Simulation summary

formula & space group & system & theory & energy relative to the unstrained cell [meV/atom] & mean in-plane stress, positive in tension [GPa] \\
\hline
NbAs2 & C2/m & +1.5% biaxial strain in the (100) plane & HISS+SOC & 7.550 & 4.373 \\